With DFT-r2SCAN, we obtain for tetragonal Ag₂Sn₂Sr in #139 an electronic density of states near the Fermi level (within about 0.2 eV) of 0.324 states/eV per atom, an intraband plasma frequency ωp (isotropic average) of 5.435 eV, an intraband plasma frequency ωp (E ∥ ab) of 4.831 eV, a c-axis Drude plasma frequency of 6.476 eV, a (ρλ)_avg over directions of 16.37 10⁻¹⁶ Ω m² and a basal-plane resistivity scaling figure of merit (ρ0λ) of 19.94 10⁻¹⁶ Ω m².
Calculations on trigonal Ge₂LaNi₂Ta in #164 with DFT-PBEsol yield an electronic density of states near the Fermi level (within about 0.2 eV) of 0.741 states/eV per atom, a Voigt–Reuss–Hill shear modulus of 64.52 GPa, an isotropic Young's modulus in the Voigt–Reuss–Hill (VRH) scheme of 166.2 GPa, a c11 of 249.0 GPa, a c12 of 97.57 GPa and a c13 of 84.14 GPa.